gas-phase dissociation WO2Me → WO2 + CH3 | B2GP-PLYP-D3(BJ)//ωB97X-D3(BJ) (remark: not checked against measurements) | bond dissociation energy D_0 3.39 eV
gas-phase dissociation MoO2Cl(OMe) → MoOCl(OMe) + O | ωB97M-V//ωB97X-D3(BJ) (remark: not checked against measurements; unsure, as CCSD(T) disagrees) | bond dissociation energy D_0 6.03 eV
gas-phase diatomic PbS dissociating to Pb + S | B2GP-PLYP-D3(BJ)//ωB97X-D3(BJ) (remark: not checked against measurements; an atom's spin-orbit lowering may be too small) | bond dissociation energy D_0 3.88 eV
removal of one fluorine atom from an isolated GeF3Cl molecule to leave GeF2Cl | CCSD(T)//ωB97X-D3(BJ) (remark: not checked against measurements) | bond dissociation energy D_0 5.38 eV
removal of one hydrogen atom from an isolated HNO3 molecule to leave NO3, parent molecule: nitric acid | ωB97M-V//ωB97X-D3(BJ) (remark: not checked against measurements) | bond dissociation energy D_0 4.43 eV
gas-phase dissociation GaMe3 → GaMe2 + CH3 | r2SCAN-D4//ωB97X-D3(BJ) (remark: not checked against measurements) | bond dissociation energy D_0 2.98 eV
the gas-phase dissociation furan → C4H3O (SMILES [c]1ccoc1) + H | ωB97M-V//ωB97X-D3(BJ) (remark: not checked against measurements) | bond dissociation energy D_0 5.17 eV
the gas-phase dissociation GaCl2(OH2) → GaCl(OH2) + Cl | ωB97M-V//ωB97X-D3(BJ) (remark: not checked against measurements) | bond dissociation energy D_0 2.27 eV